Task: estimate the r2SCAN with spin-orbit coupling result for Be2B2O5 (C2).
Answer: r2SCAN spin splitting at the valence band maximum 2 meV, r²SCAN spin-splitting energy ΔE at the CBM 0.000 meV, CBM k-linear spin-splitting strength (r2SCAN+SOC) 0.00 eV Å, relative weight of the Rashba component in the r2SCAN conduction-band-edge spin texture 0.00 % and valley splitting energy at the top of the valence band with the r2SCAN meta-GGA 2 meV

Task: estimate the r2SCAN with spin-orbit coupling result for chalcopyrite CdGeP2.
Answer: r2SCAN spin splitting at the valence band maximum 0.000 meV, linear-in-k spin-splitting parameter of the valence band edge from r²SCAN 0.03 eV Å, Rashba-like share of the spin pattern at the top of the valence band (r2SCAN meta-GGA) 0.00 %, r²SCAN spin-splitting energy ΔE at the CBM 0.000 meV and CBM k-linear spin-splitting strength (r2SCAN+SOC) 0.03 eV Å